First-principles data

capture of a free electron by vapor-phase SnH₃(SH) with dissociation to SnH₃⁻ + SH by ωB97M-V//ωB97X-D3(BJ) (remark: not checked against measurements) => 0 K thermochemical threshold energy 1.24 eV